crystal  case  theory  remark  transition level above valence band of monoclinic HfO2 (0/-2) [eV]
C on Hf's site near the interface of monoclinic HfO2(001) on amorphous SiO2  distance from interface 2 into m-HfO2: 0.4 Å, site bonded to 7 oxygen atoms  TASK  one site in one model; includes a wider rearrangement of the stack; its depth differs with its charge; the same calculation in HSE06 missed its lab check  3.82